Computed values

1. BaAl2 (Fd-3m), compare: elements: DFT-PBEsol PBEsol band gap 0.00 eV
2. KBSe2 (Fddd), compare: mixture: DFT-PBEsol PBEsol band gap 1.85 eV
3. K3Na3(NO2)Br5 (P1), compare: mixture: DFT-PBEsol PBEsol band gap 2.70 eV
4. Ba2Ag3Ge5 (P-4m2), compare: unasked: DFT-PBEsol PBEsol band gap 0.00 eV
5. BaCu (P63/mmc), compare: elements: DFT-PBEsol PBEsol band gap 0.00 eV
6. SrIn3Ge (I4mm), compare: mixture: DFT-PBEsol PBEsol band gap 0.00 eV
7. SrB2O4 (Pbcn), compare: structure: DFT-PBEsol PBEsol band gap 4.99 eV